According to DFT-r2SCAN, an interstitial O2 molecule in amorphous In-Ga-Zn oxide (In:Ga:Zn = 2:3:1) (charge -2, as a peroxide ion, with O bonded to Ga at 1.95 Å, and O bonded to Ga at 2.11 Å, In at 2.16 Å, In at 2.29 Å) (remark: a learned potential made the glass) has a d(O–O) of 1.475 Å, an ω_max of the defect (harmonic, host fixed) of 878 cm-1 and a mean Bader charge on those oxygen atoms of -0.72 e.
According to DFT-r2SCAN, interstitial oxygen in amorphous indium gallium zinc oxide (In:Ga:Zn = 4:1:1) (charge 0, as a peroxide ion, with O bonded to Ga at 1.94 Å, Zn at 2.11 Å, In at 2.47 Å, and O bonded to In at 2.25 Å, In at 2.29 Å) (remark: a learned potential made the glass) has a d(O–O) of 1.491 Å, an ω_max of the defect (harmonic, host fixed) of 829 cm-1 and a mean Bader charge on those oxygen atoms of -0.71 e.
According to DFT-r2SCAN, O_i in a-InGaZnO4 (quench rate 270 K/ps) (charge 0, as a peroxide ion, with O bonded to Ga at 1.84 Å, Zn at 2.01 Å, and O bonded to In at 2.13 Å) (remark: a learned potential made the glass) has a d(O–O) of 1.513 Å, an ω_max of the defect (harmonic, host fixed) of 834 cm-1 and a mean Bader charge on those oxygen atoms of -0.71 e.
According to DFT-r2SCAN, an interstitial O2 molecule in amorphous In-Ga-Zn oxide (In:Ga:Zn = 3:1:1) (charge 0, as a triplet O2 molecule, with O bonded to no metal, and O bonded to In at 2.61 Å) (remark: a learned potential made the glass) has a d(O–O) of 1.215 Å, an ω_max of the defect (harmonic, host fixed) of 1487 cm-1 and a mean Bader charge on those oxygen atoms of -0.09 e.